First-principles data

Within HSE06 hybrid DFT, Th5CdAs4 (space group R-3m, no. 166) is found to have a calculated bandgap of 0.00 eV.
Within r2SCAN meta-GGA, LiTcN2 (space group R3m, no. 160) is found to have a calculated bandgap of 0.27 eV.
Within HSE06 hybrid DFT, YB3O6 (space group Ibam, no. 72) is found to have a calculated bandgap of 6.93 eV.
Within r2SCAN meta-GGA, InTiN2 (space group Pna21, no. 33) is found to have a calculated bandgap of 0.00 eV.